DFT results

[ωB97M-V/SMD//B3LYP-D4] NH₃-assisted Al-N hydrolysis step in aqueous etching of AlN (modeled by the Al(OH)₂(H₂O)-NHAl(OH)₂(H₂O) cluster), explicit solvation by 3 extra waters, 1 molar etchant, hydrolytic mechanism (remark: this method missed its lab check; the change with temperature is unreliable; the metal has fewer neighbors than in many solids, so may react far more easily than its film; the metal may hold too few waters; ωB97M-V's barriers on metals are below measured ones; forms with a further bridge, which can be much lower, were left out): Gibbs free energy barrier at 80 °C (largest rise from the reactants or any preceding minimum) = 47.8 kJ mol⁻¹, log₁₀(k_TST/s⁻¹) per bond (80 °C, [etchant] = 1 M) = 5.8
[ωB97M-V/SMD//B3LYP-D4] the aqueous cleavage of the In-P bond of In(OH)2(H2O)-PH2 (a cluster model of InP) by HF, 2 further explicit waters, etchant at 1 mol/L, a path on which the metal first binds the new group (remark: this method missed its lab check; the change with temperature is unreliable; the metal has fewer neighbors than in many solids, so may react far more easily than its film; the metal may hold too few waters; ωB97M-V's barriers on metals are below measured ones): activation free energy at 80 °C (largest rise from the reactants or any earlier minimum, on or off the pathway) = 96.1 kJ mol⁻¹, log₁₀(k_TST/s⁻¹) per bond (80 °C, [etchant] = 1 M) = -1.4
[ωB97M-V/SMD//B3LYP-D4] the aqueous cleavage of the Sn-O bond of SnF3-OSi(OH)3 (a cluster model of a silicate of Sn) by acid hydrolysis with H3O⁺, 3 further explicit waters, etchant at 1 mol/L, hydrolysis (remark: this method missed its lab check; the change with temperature is unreliable; the metal has fewer neighbors than in many solids, so may react far more easily than its film; the metal may hold too few waters; ωB97M-V's barriers on metals are below measured ones; forms with a further bridge, which can be much lower, were left out): Gibbs free energy barrier at 80 °C (largest rise from the reactants or any preceding minimum) = 46.6 kJ mol⁻¹, log₁₀(k_TST/s⁻¹) per bond (80 °C, [etchant] = 1 M) = 6.0, Gibbs free energy barrier at 160 °C (largest rise from the reactants or any preceding minimum) = 46.6 kJ mol⁻¹, log₁₀(k_TST/s⁻¹) per bond (160 °C, [etchant] = 1 M) = 7.3
[ωB97M-V/SMD//B3LYP-D4] Si–N bond cleavage by H₃PO₄ together with H₃O⁺ in the silicon nitride cluster model Si(NHSiH₃)₂F-NHSiH₃ in aqueous solution, 1 M pre-complexed etchant, +3 explicit H2O, associative route (remark: this method missed its lab check; the change with temperature is unreliable; ωB97M-V's Si-N barriers are far below those from measured etch rates): Gibbs free energy barrier at 80 °C (largest rise from the reactants or any preceding minimum) = 39.9 kJ mol⁻¹, base-10 logarithm of the per-bond Eyring rate in s⁻¹ at 80 °C and a pre-associated etchant concentration of 1 mol L⁻¹ = 7.0, Gibbs free energy barrier at 160 °C (largest rise from the reactants or any preceding minimum) = 55.9 kJ mol⁻¹, base-10 logarithm of the per-bond Eyring rate in s⁻¹ at 160 °C and a pre-associated etchant concentration of 1 mol L⁻¹ = 6.2
[ωB97M-V/SMD//B3LYP-D4] Si-Si bond cleavage in SiH(SiH₃)₂-SiH₃ (a cluster model of silicon) by F⁻ in aqueous solution, 4 extra explicit H2O, [etchant] = 1 M, associative pathway (remark: this method missed its lab check; the change with temperature is unreliable): Gibbs free energy barrier at 80 °C (largest rise from the reactants or any preceding minimum) = 115.5 kJ mol⁻¹, log₁₀(k_TST/s⁻¹) per bond (80 °C, [etchant] = 1 M) = -4.2
[ωB97M-V/SMD//B3LYP-D4] the aqueous cleavage of the Ge-Ge bond of GeH2-Ge on an edge of a ten-atom cage cut from germanium and capped with H, as on a (100) face (a cluster model of germanium) by OH⁻, 3 further explicit waters, etchant at 1 mol/L, direct path with no adduct (remark: this method missed its lab check; the change with temperature is unreliable; ωB97M-V's barriers for Ge and SiGe are far above those from measured etch rates): Gibbs free energy barrier at 80 °C (largest rise from the reactants or any preceding minimum) = 127.1 kJ mol⁻¹, log₁₀(k_TST/s⁻¹) per bond (80 °C, [etchant] = 1 M) = -5.9
[ωB97M-V/SMD//B3LYP-D4] the aqueous cleavage of the Mo-O bond of MoO2(OH)-OMoO2OH (a cluster model of MoO3) by acid hydrolysis with H3O⁺, 6 further explicit waters, etchant at 1 mol/L, hydrolysis (remark: this method missed its lab check; the change with temperature is unreliable; the metal has fewer neighbors than in many solids, so may react far more easily than its film; the metal may hold too few waters; ωB97M-V's barriers on metals are below measured ones; forms with a further bridge, which can be much lower, were left out): Gibbs free energy barrier at 80 °C (largest rise from the reactants or any preceding minimum) = 40.0 kJ mol⁻¹, log₁₀(k_TST/s⁻¹) per bond (80 °C, [etchant] = 1 M) = 6.9, Gibbs free energy barrier at 160 °C (largest rise from the reactants or any preceding minimum) = 56.9 kJ mol⁻¹, log₁₀(k_TST/s⁻¹) per bond (160 °C, [etchant] = 1 M) = 6.1
[ωB97M-V/SMD//B3LYP-D4] aqueous cleavage of the Ge-H bond of GeH2(GeH3)-H (a cluster model of germanium) by acid hydrolysis with H3O⁺, direct mechanism with no adduct intermediate, 3 additional explicit waters, etchant concentration 1 mol/L (remark: this method missed its lab check; the change with temperature is unreliable; ωB97M-V's barriers for Ge and SiGe are far above those from measured etch rates): Gibbs free energy barrier at 80 °C (largest rise from the reactants or any preceding minimum) = 153.8 kJ mol⁻¹, log₁₀(k_TST/s⁻¹) per bond (80 °C, [etchant] = 1 M) = -9.9, Gibbs free energy barrier at 160 °C (largest rise from the reactants or any preceding minimum) = 167.7 kJ mol⁻¹, log₁₀(k_TST/s⁻¹) per bond (160 °C, [etchant] = 1 M) = -7.3
[ωB97M-V/SMD//B3LYP-D4] aqueous cleavage of the Si-B bond of Si(OH)3-BH3⁻ (a cluster model of boron-doped silicon) by F⁻, extra explicit H2O: 3, etchant: 1 mol/L, mechanism: dissociative (remark: this method missed its lab check; the change with temperature is unreliable; continuum solvation is poor at so high a charge): Gibbs free energy barrier at 80 °C (largest rise from the reactants or any preceding minimum) = 165.8 kJ mol⁻¹, log₁₀(k_TST/s⁻¹) per bond (80 °C, [etchant] = 1 M) = -11.7
[ωB97M-V/SMD//B3LYP-D4] GeF₃-NHGe(OH)₃ + H₃O⁺ acid hydrolysis reaction (aq, Ge–N cleavage, cluster model of oxidized Ge nitride surface), 3 extra explicit H2O, [etchant] = 1 M, associative pathway (remark: this method missed its lab check; the change with temperature is unreliable; probably too high, as the hydronium must stay beside the bond): activation free energy at 80 °C (largest rise from the reactants or any earlier minimum, on or off the pathway) = 55.3 kJ mol⁻¹, log₁₀(k_TST/s⁻¹) per bond (80 °C, [etchant] = 1 M) = 4.7, activation free energy at 160 °C (largest rise from the reactants or any earlier minimum, on or off the pathway) = 62.1 kJ mol⁻¹, log₁₀(k_TST/s⁻¹) per bond (160 °C, [etchant] = 1 M) = 5.5
[ωB97M-V/SMD//B3LYP-D4] HF₂⁻-mediated Zr–O bond scission in the ZrO₂ model cluster Zr(OH)₃-OZr(OH)₃ in water, explicit solvation +1 H₂O, etchant 1 mol·L⁻¹, initial binding of the incoming group at the metal (remark: this method missed its lab check; the change with temperature is unreliable; the metal has fewer neighbors than in many solids, so may react far more easily than its film; the metal may hold too few waters; with so few waters the barrier may be far off; ωB97M-V's barriers on metals are below measured ones; forms with a further bridge, which can be much lower, were left out): Gibbs free energy barrier at 80 °C (largest rise from the reactants or any preceding minimum) = 61.2 kJ mol⁻¹, log₁₀(k_TST/s⁻¹) per bond (80 °C, [etchant] = 1 M) = 3.8
[ωB97M-V/SMD//B3LYP-D4] NH₃-assisted Si-N hydrolysis step in aqueous etching of SiCN (modeled by the Si(CH₃)(NH₂)₂-NHSiH₃ cluster), 3 extra explicit H2O, [etchant] = 1 M, associative pathway (remark: this method missed its lab check; the change with temperature is unreliable; ωB97M-V's Si-N barriers are far below those from measured etch rates): Gibbs free energy barrier at 80 °C (largest rise from the reactants or any preceding minimum) = 93.9 kJ mol⁻¹, log₁₀(k_TST/s⁻¹) per bond (80 °C, [etchant] = 1 M) = -1.0
[ωB97M-V/SMD//B3LYP-D4] combined attack of H₃PO₄ and H₃O⁺ on Si(OH)₂F-OH with Si–O bond breaking in aqueous medium, 1 M pre-complexed etchant, +3 explicit H2O, associative route (remark: this method missed its lab check; the change with temperature is unreliable): Gibbs free energy barrier at 80 °C (largest rise from the reactants or any preceding minimum) = 60.6 kJ mol⁻¹, base-10 logarithm of the per-bond Eyring rate in s⁻¹ at 80 °C and a pre-associated etchant concentration of 1 mol L⁻¹ = 3.9, Gibbs free energy barrier at 160 °C (largest rise from the reactants or any preceding minimum) = 79.0 kJ mol⁻¹, base-10 logarithm of the per-bond Eyring rate in s⁻¹ at 160 °C and a pre-associated etchant concentration of 1 mol L⁻¹ = 3.4
[ωB97M-V/SMD//B3LYP-D4] Zr–O bond cleavage in Zr(OH)₃-OZr(OH)₃ (a cluster model of ZrO₂) by F⁻ in aqueous solution, explicit solvation +1 H₂O, etchant 1 mol·L⁻¹, initial binding of the incoming group at the metal (remark: this method missed its lab check; the change with temperature is unreliable; the metal has fewer neighbors than in many solids, so may react far more easily than its film; the metal may hold too few waters; with so few waters the barrier may be far off; ωB97M-V's barriers on metals are below measured ones; forms with a further bridge, which can be much lower, were left out): Gibbs free energy barrier at 80 °C (largest rise from the reactants or any preceding minimum) = 63.1 kJ mol⁻¹, log₁₀(k_TST/s⁻¹) per bond (80 °C, [etchant] = 1 M) = 3.5
[ωB97M-V/SMD//B3LYP-D4] Y-O bond scission by aqueous HF₂⁻ in Y(OH)₂(H₂O)-OSi(OH)₃ (a model cluster for Y silicate), 3 additional explicit waters, etchant concentration 1 mol/L, via initial coordination of the entering group to the metal (remark: this method missed its lab check; the change with temperature is unreliable; the metal has fewer neighbors than in many solids, so may react far more easily than its film; the metal may hold too few waters; ωB97M-V's barriers on metals are below measured ones; forms with a further bridge, which can be much lower, were left out): Gibbs free energy barrier at 80 °C (largest rise from the reactants or any preceding minimum) = 34.1 kJ mol⁻¹, log₁₀(k_TST/s⁻¹) per bond (80 °C, [etchant] = 1 M) = 7.8
[ωB97M-V/SMD//B3LYP-D4] aqueous cleavage of the Ge-Si bond of Ge(OH)-Si at a corner of a ten-atom cage cut from silicon and capped with H, as on a (111) face, with Si elsewhere (a cluster model of SiGe) by OH⁻, 3 extra explicit H2O, [etchant] = 1 M, associative pathway (remark: this method missed its lab check; the change with temperature is unreliable; ωB97M-V's barriers for Ge and SiGe are far above those from measured etch rates): Gibbs free energy barrier at 80 °C (largest rise from the reactants or any preceding minimum) = 107.8 kJ mol⁻¹, log₁₀(k_TST/s⁻¹) per bond (80 °C, [etchant] = 1 M) = -3.1